Crystal  Symmetry  Case  Method  Remark  Result
CoNi$_{12}$ReZn$_2$  P4/mmm  interstitial hydrogen atom  DFT-r2SCAN  -  H–host binding energy for a single guest atom 0.04 eV; change in cell volume induced by one extra hydrogen atom 2.1 Å^3; net cell magnetic moment change ΔM for one added H atom -0.60 μB; loss of net moment upon insertion of a single hydrogen atom 0.60 μB
As$_4$Rh$_6$Y  P-6m2  interstitial hydrogen atom  DFT-r2SCAN  -  H–host binding energy for a single guest atom -0.70 eV; change in cell volume induced by one extra hydrogen atom 7.1 Å^3; net cell magnetic moment change ΔM for one added H atom 0.00 μB
β-tungsten monoboride  Cmcm  interstitial hydrogen atom  DFT-r2SCAN  -  H–host binding energy for a single guest atom -1.76 eV; change in cell volume induced by one extra hydrogen atom 2.6 Å^3; net cell magnetic moment change ΔM for one added H atom 0.00 μB
C49 hafnium digermanide  -  interstitial hydrogen atom  DFT-r2SCAN  in a cell of 12 atoms  H–host binding energy for a single guest atom -1.19 eV; change in cell volume induced by one extra hydrogen atom 5.1 Å^3
B$_4$SiW$_4$  Immm  interstitial hydrogen atom  DFT-r2SCAN  in a cell of 36 atoms  H–host binding energy for a single guest atom -1.21 eV; change in cell volume induced by one extra hydrogen atom 3.8 Å^3
AlBeCoNi  F-43m  interstitial hydrogen atom  DFT-r2SCAN  -  H–host binding energy for a single guest atom -0.76 eV; change in cell volume induced by one extra hydrogen atom 4.0 Å^3; net cell magnetic moment change ΔM for one added H atom 0.12 μB
B$_{31}$P$_{32}$Si  R3m  interstitial hydrogen atom  r2SCAN+rVV10  -  H–host binding energy for a single guest atom -0.73 eV; change in cell volume induced by one extra hydrogen atom 4.1 Å^3
CoNi$_8$  I4/mmm  interstitial hydrogen atom  DFT-r2SCAN  -  H–host binding energy for a single guest atom -0.23 eV; change in cell volume induced by one extra hydrogen atom 2.2 Å^3; net cell magnetic moment change ΔM for one added H atom -0.37 μB; loss of net moment upon insertion of a single hydrogen atom 0.37 μB
Ni$_2$Sc$_5$Sn  I4/mcm  interstitial hydrogen atom  DFT-r2SCAN  -  H–host binding energy for a single guest atom 1.20 eV; change in cell volume induced by one extra hydrogen atom 0.0 Å^3; net cell magnetic moment change ΔM for one added H atom -2.5 μB
Pt$_{18}$Sc$_5$Ti$_4$  F-43m  interstitial hydrogen atom  DFT-r2SCAN  in a cell of 27 atoms  H–host binding energy for a single guest atom 1.18 eV; change in cell volume induced by one extra hydrogen atom 1.6 Å^3
Cu11Mg2BeInSn5Te20  I-4  interstitial H  r2SCAN+rVV10  -  H–host binding energy for a single guest atom -1.02 eV; change in cell volume induced by one extra hydrogen atom 16.0 Å^3; net cell magnetic moment change ΔM for one added H atom 0.00 μB
AlReSi  I4mm  interstitial hydrogen atom  DFT-PBEsol  may include the filling of a band  H–host binding energy for a single guest atom -1.21 eV
NP-LaPtSn  -  interstitial hydrogen atom  DFT-r2SCAN  -  H–host binding energy for a single guest atom 0.40 eV; change in cell volume induced by one extra hydrogen atom 2.2 Å^3; net cell magnetic moment change ΔM for one added H atom 0.00 μB
Lu3Nb6C8  P-31m  interstitial H  DFT-r2SCAN  -  H–host binding energy for a single guest atom 1.29 eV; change in cell volume induced by one extra hydrogen atom -0.4 Å^3; net cell magnetic moment change ΔM for one added H atom 0.00 μB
Dy$_2$Ge$_6$Ni  Cmce  interstitial hydrogen atom  DFT-r2SCAN  4f moments left out  H–host binding energy for a single guest atom -0.45 eV; change in cell volume induced by one extra hydrogen atom 1.3 Å^3; net cell magnetic moment change ΔM for one added H atom 0.00 μB
C$_{11}$Sc$_4$Ti$_9$  C2/m  interstitial hydrogen atom  DFT-r2SCAN  -  H–host binding energy for a single guest atom 1.34 eV; change in cell volume induced by one extra hydrogen atom -1.3 Å^3; net cell magnetic moment change ΔM for one added H atom -1.1 μB
Gd$_2$MgO$_6$Si  P2$_1$/c  interstitial hydrogen atom  DFT-r2SCAN  -  H–host binding energy for a single guest atom -3.22 eV; change in cell volume induced by one extra hydrogen atom 4.0 Å^3; net cell magnetic moment change ΔM for one added H atom 1 μB
silver indium telluride (AgInTe$_2$)  I-42d  interstitial hydrogen atom  r2SCAN+rVV10  in a cell of 8 atoms  H–host binding energy for a single guest atom -1.10 eV; change in cell volume induced by one extra hydrogen atom -42.9 Å^3
CrLiTe$_2$  R-3m  interstitial hydrogen atom  r2SCAN+rVV10  -  H–host binding energy for a single guest atom -1.31 eV; change in cell volume induced by one extra hydrogen atom 1.7 Å^3; net cell magnetic moment change ΔM for one added H atom 1 μB
PtCuBe4  F-43m  interstitial H  MS2  in a cell of 24 atoms  H–host binding energy for a single guest atom -0.76 eV; change in cell volume induced by one extra hydrogen atom 3.0 Å^3
GaNiPr  P4/nmm  interstitial hydrogen atom  DFT-r2SCAN  in a cell of 12 atoms  H–host binding energy for a single guest atom 0.61 eV; change in cell volume induced by one extra hydrogen atom 2.4 Å^3
AuPd$_2$Y$_7$  Cmc2$_1$  interstitial hydrogen atom  DFT-r2SCAN  -  H–host binding energy for a single guest atom 1.03 eV; change in cell volume induced by one extra hydrogen atom 1.5 Å^3; net cell magnetic moment change ΔM for one added H atom -1.05 μB
AsB$_2$P  P-4m2  interstitial hydrogen atom  r2SCAN+rVV10  -  H–host binding energy for a single guest atom -2.20 eV; change in cell volume induced by one extra hydrogen atom 8.0 Å^3; net cell magnetic moment change ΔM for one added H atom 1 μB
ZnBeTe2  P-4m2  interstitial H  r2SCAN+rVV10  -  H–host binding energy for a single guest atom -1.75 eV; change in cell volume induced by one extra hydrogen atom 12.9 Å^3; net cell magnetic moment change ΔM for one added H atom 1 μB
Al$_4$Ir$_{12}$SiZn$_7$  P-3m1  interstitial hydrogen atom  DFT-r2SCAN  -  H–host binding energy for a single guest atom -0.60 eV; change in cell volume induced by one extra hydrogen atom 4.0 Å^3; net cell magnetic moment change ΔM for one added H atom 0.00 μB
LaMgPd  P-62m  interstitial hydrogen atom  DFT-r2SCAN  -  H–host binding energy for a single guest atom 0.40 eV; change in cell volume induced by one extra hydrogen atom 0.9 Å^3; net cell magnetic moment change ΔM for one added H atom 0.00 μB
GeNbSb  Pnma  interstitial hydrogen atom  DFT-r2SCAN  -  H–host binding energy for a single guest atom -1.14 eV; change in cell volume induced by one extra hydrogen atom 4.6 Å^3; net cell magnetic moment change ΔM for one added H atom 0.00 μB
antiperovskite Mn3SnN  Pm-3m  interstitial H  DFT-r2SCAN  -  H–host binding energy for a single guest atom -0.76 eV; change in cell volume induced by one extra hydrogen atom 3.8 Å^3; net cell magnetic moment change ΔM for one added H atom 0.00 μB
FePRe  Pnma  interstitial hydrogen atom  DFT-r2SCAN  -  H–host binding energy for a single guest atom -1.46 eV; change in cell volume induced by one extra hydrogen atom 2.8 Å^3; net cell magnetic moment change ΔM for one added H atom 0.00 μB
CaGa4  C2/m  interstitial H  DFT-r2SCAN  in a cell of 10 atoms  H–host binding energy for a single guest atom -0.69 eV; change in cell volume induced by one extra hydrogen atom 9.4 Å^3
NZr$_2$  P4$_2$/mnm  interstitial hydrogen atom  DFT-r2SCAN  -  H–host binding energy for a single guest atom 0.63 eV; change in cell volume induced by one extra hydrogen atom -0.6 Å^3; net cell magnetic moment change ΔM for one added H atom 0.00 μB
Ge$_4$Pt$_4$Zn$_3$  R-3m  interstitial hydrogen atom  DFT-r2SCAN  in a cell of 33 atoms  H–host binding energy for a single guest atom -0.61 eV; change in cell volume induced by one extra hydrogen atom 4.1 Å^3